First-principles data

Crystal  Space group  System  Method  Remark  Result
WNbO4  Cmmm, #65  -  RPBE  -  density of states within about 0.4 eV of the Fermi level 0.431 states/eV per atom
ZrMoS4  P-6m2, #187  Bi-on-S substitution (next to 3 Mo), 1/16 substitution  PBE+D3(BJ)  -  density of states within about 0.4 eV of the Fermi level 0.368 states/eV per atom
α′-Ag3In  Pm-3m  neutral In vacancy, 32-atom cell  PW91  doubtful  density of states within about 0.4 eV of the Fermi level 0.301 states/eV per atom
HfRuSr2O6  I4/m, #87  F-on-O substitution (4-fold site), F doping level: 16.7%  DFT-PBE  doubtful: the average over energy may be far from the value at the Fermi level itself, and can even change the other way  density of states within about 0.4 eV of the Fermi level 0.307 states/eV per atom; spin polarisation near the Fermi level -70.92 %
NbWSe4  P-6m2  neutral W vacancy, 24-atom cell  rev-vdW-DF2  doubtful  density of states within about 0.4 eV of the Fermi level 0.755 states/eV per atom
PbSiGe2  R3m, #160  neutral native Ge interstitial, 28-atom simulation cell  DFT-PBE  -  density of states within about 0.4 eV of the Fermi level 0.258 states/eV per atom
Ti2ReB2  P4/mbm  -  DFT-PBE  -  density of states within about 0.4 eV of the Fermi level 0.296 states/eV per atom
Zr2AlN  P63/mmc  neutral Zr vacancy, 32-atom cell  DFT-PBEsol  -  density of states within about 0.4 eV of the Fermi level 0.388 states/eV per atom
Al6CuPt2  P-3m1, #164  neutral Cu vacancy, 36-atom simulation cell  DFT-r2SCAN  doubtful  density of states within about 0.4 eV of the Fermi level 0.317 states/eV per atom
Mo2Ta2SSe7  P3m1, #156  As-on-Se substitution (site 4 of 7), As doping level: 4.76%  DFT (LDA)  doubtful  density of states within about 0.4 eV of the Fermi level 0.458 states/eV per atom
omega-phase Ti  -  substitutional vanadium (11-fold site), 1/36 substitution  rev-vdW-DF2  -  density of states within about 0.4 eV of the Fermi level 1.087 states/eV per atom
MoTiCN  P3m1, #156  F-on-C substitution (site 2 of 2), 1/8 substitution  DFT-PBEsol  -  density of states within about 0.4 eV of the Fermi level 0.482 states/eV per atom
α-SnO  -  neutral Sn vacancy, 32-atom supercell at -0.75% (001) epitaxial strain  rVV10  -  density of states within about 0.4 eV of the Fermi level 0.117 states/eV per atom
PtHg4  Im-3m  Mg substituting for Hg, 12.5% Mg  DFT-r2SCAN  -  density of states within about 0.4 eV of the Fermi level 0.185 states/eV per atom
IrAl2  P4/mmm, #123  -  DFT-PBEsol  -  density of states within about 0.4 eV of the Fermi level 0.324 states/eV per atom
1T-TaSe2  -  biaxially strained by -2.25% in the (0001) plane  PBE+D3(BJ)  -  density of states within about 0.4 eV of the Fermi level 0.442 states/eV per atom
Al3Ni2  R-3m  -  DFT-PBE  -  density of states within about 0.4 eV of the Fermi level 0.691 states/eV per atom
Al7Cu  R-3m, #166  neutral Al vacancy (site 3 of 4), 32-atom simulation cell  DFT (LDA)  -  density of states within about 0.4 eV of the Fermi level 0.389 states/eV per atom
Al2Li3  R-3m, #166  Fe-on-Al substitution, +1% biaxial strain in the (0001) plane (cubic {111}), 1 in 14 substituted  DFT-PBEsol  -  density of states within about 0.4 eV of the Fermi level 0.311 states/eV per atom; spin polarisation near the Fermi level -21.65 %; net spin moment of the cell 2.425 μB; largest spin moment on one atom 2.244 μB
ordered PtGe0.25Si0.75  Pm, #6  In-on-Si substitution (site 3 of 3), In doping level: 8.33%  DFT-r2SCAN  -  density of states within about 0.4 eV of the Fermi level 0.238 states/eV per atom
WHfN2  P-6m2, #187  -  DFT (LDA)  -  density of states within about 0.4 eV of the Fermi level 0.192 states/eV per atom
NbMo3C2N2  P3m1  under +1.2% of biaxial strain in the (0001) plane  rev-vdW-DF2  -  density of states within about 0.4 eV of the Fermi level 0.310 states/eV per atom
Zr2Hf5N7  Immm, #71  -  DFT (LDA)  -  density of states within about 0.4 eV of the Fermi level 0.284 states/eV per atom
Ti3B2Si  P63/mmc, #194  -  DFT (LDA)  -  density of states within about 0.4 eV of the Fermi level 0.587 states/eV per atom